First-principles data

Calculations on the CdZnO2(010) surface (space group Cm) (film thickness 8.5 Å) with r2SCAN yield a surface energy σ of 0.96 J/m^2.

Calculations on the rock-salt LiCl(001) surface (film thickness 10.2 Å) with PET-OMAD-S+D3(BJ) (machine-learned potential) yield a surface energy σ of 0.40 J/m^2.

With r2SCAN, we obtain for the (110) surface of B2 CoAl (space group Pm-3m) (8.0 Å film) (remark: doubtful: it includes the strain energy of another functional's geometry) a surface energy σ of 2.45 J/m^2.

Calculations on the Ga3Sc2AlN6(10-10) surface (space group P31m) (film thickness 14.8 Å) with PBEsol yield a surface energy σ of 1.55 J/m^2.